formula	theory	remark	result
WC (10-10) on a BaO (100) substrate	r2SCAN+rVV10 with HSE06 band edges	this method failed a lab check: a barrier's change between two metals on one substrate	Schottky barrier to the conduction band 2.51 eV; Schottky barrier to the valence band 0.71 eV
Pnma Mg2SiO4(010) on Ia-3 Sc2O3(100)	r2SCAN+rVV10	-	work per unit area to separate the interface into two free surfaces 2.39 J m⁻²; minimum atom–atom distance between film and substrate 1.93 angstrom; potential step due to the interface dipole 0.56 eV
TeO$_2$ (100) covered by Ga$_4$GeO$_8$ (001)	r2SCAN+rVV10	-	work per unit area to separate the interface into two free surfaces 0.29 J m⁻²; minimum atom–atom distance between film and substrate 2.56 angstrom; potential step due to the interface dipole 0.00 eV
Rb$_2$PbCl$_6$ (111) covered by Sb (0001)	r2SCAN+rVV10	-	minimum atom–atom distance between film and substrate 2.78 angstrom; potential step due to the interface dipole -1.75 eV
a-Al$_{0.9}$La$_{0.1}$O$_{1.5}$ in contact with InGaAs$_2$	r2SCAN with hybrid band edges	a learned potential made the glass; this method failed its lab check	conduction band offset (barrier for electrons) 2.907 eV; valence band offset (barrier for holes) 3.636 eV
BaCu$_2$S$_2$ (100) covered by hexagonal NbN (10-11)	r2SCAN+rVV10	this method failed a lab check: work of separation	work per unit area to separate the interface into two free surfaces 3.02 J m⁻²
NbS/β-Ga$_2$O$_3$ (-201) contact	r²SCAN	-	γ$_{int}$ 0.21 J m⁻²
Nb5Te4 on SiGe(001)	r2SCAN with HSE06 band edges	this method failed its lab check	Schottky barrier to the conduction band 0.60 eV; Schottky barrier to the valence band 0.44 eV